Calculated properties

With transition-state theory on optB88-vdW//r2SCAN+rVV10, we obtain for tetrakis(dimethylamido)hafnium adsorbed on a full inhibitor layer of benzenethiol (bound by PhSH → C6H5S* + ½ H2; 5.4 per nm²) on bare Cu(111) (1.48 nm² cell) (remark: not checked against measurements; with estimated vibrations) a log10(k$_{des}$/s⁻¹) for molecular desorption at 150 °C of 9.8, a log10(k$_{des}$/s⁻¹) for molecular desorption at 250 °C of 11.6 and a log10(k$_{des}$/s⁻¹) for molecular desorption at 350 °C of 12.8.
Calculations on Si (Fd-3m) with B on 1.56% of the Si sites (7.7×10²⁰ cm⁻³) (periodic array of neutral dopants, at the undoped r2SCAN lattice, no spin-orbit coupling) with DFT (r2SCAN) (remark: not checked against measurements) yield an E$_{V}$ − E$_{F}$ (undoped host with the same number of holes in jellium) of 0.257 eV.
Calculations on C11b MoSi$_{2}$ with Ta substituted on Mo sites at the (112)[1$\bar{1}$0] symmetric tilt grain boundary (one impurity atom per 0.82 nm²) with DFT (r2SCAN) (remark: not checked against measurements) yield a segregation energy at the most stable site, relative to a substitutional site in bulk MoSi$_{2}$ (negative = favorable segregation) of -0.75 eV.
Calculations on an O atom (bonded to 3 In and 1 Zn at 1.93 to 2.34 Å) in amorphous In-Ga-Zn oxide (In:Ga:Zn = 2:1:1) (defect-free, quenched sample 2) with HSE06 on r2SCAN geometries (remark: such values missed their lab check; a learned potential made the glass) yield a ¹⁷O quadrupolar coupling constant C_Q of -2.16 MHz.